Simulation summary

Rb₃AuO₂ in R3̄c | MACE-MPA-0+D3(BJ) (machine-learned potential) | lowest optical phonon at the zone centre (negative if imaginary): 40.51 cm⁻¹
alpha-SnO in P4/nmm, biaxially strained by -1.5% in the (001) plane | PBE+D3(BJ) | lowest optical phonon at the zone centre (negative if imaginary): 114.0 cm⁻¹
WMoSe₄, free-standing 2D crystal | Stillinger-Weber (force field) | lowest optical phonon at the zone centre (negative if imaginary): 121.6 cm⁻¹
NiCuAl₂ in P4/mmm, biaxially strained by -3% in the (110) plane | MACE-MPA-0 (machine-learned potential) | lowest optical phonon at the zone centre (negative if imaginary): 133.3 cm⁻¹